DFT results

At the rev-vdW-DF2 level, monoclinic MnRuP2 in P21/m (under biaxial strain of -4.5% in the (100) plane) shows a cell volume per atom of 11.7 A^3/atom.

According to MACE-MPA-0 (machine-learned potential), tetragonal Pb2AlNbO6 in P4/mmm (under biaxial strain of +1.2% in the (110) plane) has a cell volume per atom of 13.0 A^3/atom.

According to PET-OMAD-S (machine-learned potential), trigonal Cd2SeTe in P3m1 (at p = 2 GPa) has a cell volume per atom of 29.9 A^3/atom.

At the GGA-PBE level, orthorhombic GaSn in Imm2 (under biaxial strain of -1% in the (001) plane) shows a cell volume per atom of 23.6 A^3/atom.